## Ti2Nb2CrN5 [R-3m, no. 166], R-3m atomic arrangement with 14% mixed pairs
HISS results
net magnetic moment: 0.16 μB/atom

## VNb2WSe8 [Pmm2, no. 25]
HSE06+D3(BJ) results
remark: doubtful
net magnetic moment: 0.22 μB/atom

## Co4PtNi4 [I4/mmm, no. 139]
GAM results
net magnetic moment: 1.15 μB/atom

## UPt2In [Fm-3m, no. 225]
DFT-LDA results
remark: not the ground state
net magnetic moment: 0.32 μB/atom

## FeCo5Al4 [P4/mmm, no. 123]
mBEEF results
net magnetic moment: 0.56 μB/atom

## MnAlSn [P4/nmm, no. 129], ↑↑ spin arrangement
WC results
net magnetic moment: 0.62 μB/atom

## Ba4TiRu3O12 [R-3m], at 7.5 GPa
DFT (r2SCAN) results
net magnetic moment: 0.20 μB/atom

## FeCoAl4O8 [F-43m]
DFT (PBEsol) results
remark: not the ground state
net magnetic moment: 0.50 μB/atom

## CaCr2O5 [P21/m, no. 11], at the lattice parameters of SrCr2O5
hybrid DFT (HSE06) results
net magnetic moment: 0.00 μB/atom

## Fe2PtMn3Ni2 [R3m, no. 160], at the lattice parameters of Fe2CoMn3Ni2
DFT (PBEsol) results
remark: doubtful: the cells may be in different spin or electronic states, so their differences needn't come from the stated change
net magnetic moment: 0.27 μB/atom

## CoPt2Ni5 [I4/mmm, no. 139], uniaxial strain ε = -0.75% along [001]
DFT (r2SCAN) results
net magnetic moment: 0.76 μB/atom

## Mn2BiSb3 [Fmm2, no. 42]
hybrid DFT (HSE06) results
net magnetic moment: 1.25 μB/atom

## Sr2ScFe3O9 [P-3m1, no. 164], at the lattice parameters of Sr2LaFe3O9
DFT (PBEsol) results
net magnetic moment: 0.64 μB/atom

## NbRu2Al6 [Fmmm, no. 69]
DFT (PBEsol) results
net magnetic moment: 0.07 μB/atom

## VMo2TaSe8 [P3m1, no. 156], uniaxial strain ε = +1.5% along [11-20]
r2SCAN+rVV10 results
net magnetic moment: 0.14 μB/atom

## WCrPt6 [Pmm2, no. 25]
DFT (PBEsol) results
net magnetic moment: 0.00 μB/atom